First-principles data

At the HISS level, an N dangling bond (backed by two Ga and one Al) near the interface of Si₃N₄ on the polar faces of Al₀.₂₅Ga₀.₇₅N (1.1 Å into the Al0.25Ga0.75N from interface 2, the N face, (000-1), of Al0.25Ga0.75N against Si3N4) (remark: one site in one model; the same calculation in HSE06 failed its lab check on Si and SiC) shows a (0/-1) charge transition level above the VBM of Al₀.₂₅Ga₀.₇₅N of 1.98 eV. According to HSE, H_i near the Al₂O₃/Al₀.₂₅Ga₀.₇₅N(0001) interface (3.8 Å into the amorphous Al2O3 from interface 1, the Ga face, (0001), of Al0.25Ga0.75N against Al2O3, bonded to 1 O at charge +1, bonded to 2 Al at charge -1) (remark: one site in one model; one charge is only metastable; its depth differs with its charge; this method missed its lab check) has a (+1/0) charge transition level above the VBM of Al₀.₂₅Ga₀.₇₅N of 4.62 eV, an energy from the +1/0 defect transition level up to the Al₀.₂₅Ga₀.₇₅N CBM of -0.90 eV, an ε(+1/0) − E_VBM, a-Al₂O₃ of 5.15 eV and a (+1/0) charge transition level below the CBM of amorphous Al₂O₃ of 0.29 eV. According to HISS, a Ga dangling bond (backed by three N) with added H near the interface of SiO2 on the polar faces of Al0.25Ga0.75N (0.5 Å into the Al0.25Ga0.75N from interface 1, the metal face, (0001), of Al0.25Ga0.75N against SiO2) (remark: one site in one model; a lower structure may be missing; the passivant doesn't stay bonded at the defect; the defect moves or rebonds away from this site; the same calculation in HSE06 missed its lab check) has a (+2/0) charge transition level above the VBM of Al₀.₂₅Ga₀.₇₅N of 2.38 eV.